According to r2SCAN meta-GGA, the Σ19 (331)[1-10] symmetric tilt grain boundary in fcc Ir (normal tension at 0 K, lateral dimensions held fixed, 28-site periodic bicrystal, 2.7 Å narrowest, boundaries 13 Å apart, 450 eV basis cutoff, strain taken against the clean bicrystal's length) has an interatomic distance of the Ir-Ir pair the load elongates most, at 0% strain of 2.67 Å and a maximum void radius (center to nearest nucleus) at 0% strain of 2.1 Å.